Calculated properties

formula; system; method; remark; deviation of the cation interplanar spacing d_7,8 from its bulk value (planes indexed from the surface, averaged over the two film surfaces) [%]; deviation of the cation interplanar spacing d_8,9 from its bulk value (planes indexed from the surface, averaged over the two film surfaces) [%]
free-standing rock-salt (Fm-3m) MgO(210) slab with 16 cation layers; 2×1 slab model with a 39 Å² cross section, 2 H2O added to each of its two faces; r2SCAN+rVV10; not checked against measurements; -0.6; 0.5